DFT results

r2SCAN shifted to the HSE06 gap run on monoclinic Cs₃Rb₂OsO₆ (space group C2/m) finished: n(589 nm) at 31° from the a axis = 1.64, refractive index at 589 nm for light polarized at 28° to b = 1.90, refractive index n for 589 nm light polarised at 50° to the c axis = 2.01
r2SCAN+rVV10 shifted to the HSE06 gap run on monoclinic Tl₃PmSm₂S₆ (space group C2/m) finished: refractive index n along [010] at λ = 589 nm = 2.76, refractive index along the a axis at 589 nm = 2.76, refractive index at 589 nm normal to the ab plane = 2.82
r2SCAN shifted to the HSE06 gap run on tetragonal Y₂Zr₂O₅Se₂ (space group I4/mmm) finished: ordinary-ray index of refraction at a wavelength of 589 nm = 2.39, refractive index for 589 nm light polarised parallel to the c-axis = 2.38
r2SCAN+rVV10 shifted to the HSE06 gap run on tetragonal K₂HgSnTe₄ (space group I4̄2m) finished: ordinary-ray index of refraction at a wavelength of 589 nm = 3.19, refractive index for 589 nm light polarised parallel to the c-axis = 4.32
r2SCAN shifted to the HSE06 gap run on monoclinic K₆Mg₂O₅ (space group C2/m) finished: refractive index n along [010] at λ = 589 nm = 1.67, n(589 nm) at 41° from the a axis = 1.67, refractive index n for 589 nm light polarised at 46° to the c axis = 1.73
r2SCAN+U shifted to the HSE06 gap run on Li3Cr2O5 (space group P-1) finished: refractive index n for 589 nm light polarised at 45° to the c axis = 3.09, refractive index at 589 nm for light polarized at 35° to b = 2.13, n(589 nm) at 23° from the a axis = 2.86
r2SCAN+rVV10 shifted to the HSE06 gap run on monoclinic Ba₂PbB₂S₆ (space group C2/m) finished: refractive index n for 589 nm light polarised at 9° to the c axis = 2.35, refractive index (589 nm, nearly ⊥ bc plane) = 2.57, refractive index n along [010] at λ = 589 nm = 2.67
r2SCAN shifted to the HSE06 gap run on rhombohedral calcium nitride fluoride (space group R3̄m) finished: ordinary-ray index of refraction at a wavelength of 589 nm = 2.11, refractive index for 589 nm light polarised parallel to the c-axis = 2.10
r2SCAN shifted to the HSE06 gap run on La2O2Se (space group P63/mmc) finished: ordinary-ray index of refraction at a wavelength of 589 nm = 2.29, refractive index for 589 nm light polarised parallel to the c-axis = 2.36
r2SCAN+rVV10 shifted to the HSE06 gap run on monoclinic Na₃TeCl₇ (space group Cm) finished: refractive index n for 589 nm light polarised at 25° to the c axis = 1.94, n(589 nm) at 14° from the a axis = 1.96, refractive index n along [010] at λ = 589 nm = 2.01
r2SCAN shifted to the HSE06 gap run on monoclinic LiGa₂NbO₆ (space group C2/c) finished: refractive index n along [010] at λ = 589 nm = 1.93, n(589 nm) at 16° from the a axis = 1.98, refractive index n for 589 nm light polarised at 26° to the c axis = 2.09
r2SCAN+rVV10 shifted to the HSE06 gap run on orthorhombic CsK₂PbCl₅ (space group Immm) finished: refractive index along the a axis at 589 nm = 1.82, refractive index n along [010] at λ = 589 nm = 1.72, refractive index for 589 nm light polarised parallel to the c-axis = 1.75
r2SCAN shifted to the HSE06 gap run on monoclinic Ca₃ThPu₂N₆ (space group C2/m) finished: refractive index n for 589 nm light polarised at 37° to the c axis = 2.35, n(589 nm) at 24° from the a axis = 2.66, refractive index n along [010] at λ = 589 nm = 3.23
r2SCAN+rVV10 shifted to the HSE06 gap run on monoclinic NaSrTaS₄ (space group P2₁/m) finished: n(589 nm) at 33° from the a axis = 2.36, refractive index n along [010] at λ = 589 nm = 2.38, refractive index n for 589 nm light polarised at 51° to the c axis = 2.44
r2SCAN+rVV10 shifted to the HSE06 gap run on triclinic C₂H₃KN₈O₂ (space group P1̄) finished: refractive index at 589 nm for light polarized at 26° to b = 1.47, n(589 nm) at 41° from the a axis = 1.89, refractive index n for 589 nm light polarised at 8° to the c axis = 2.17
r2SCAN+rVV10 shifted to the HSE06 gap run on monoclinic PbN₂Br₂ (space group C2/m) finished: refractive index at 589 nm approximately along c* = 1.94, refractive index n along [010] at λ = 589 nm = 2.02, n(589 nm) at 9° from the a axis = 2.06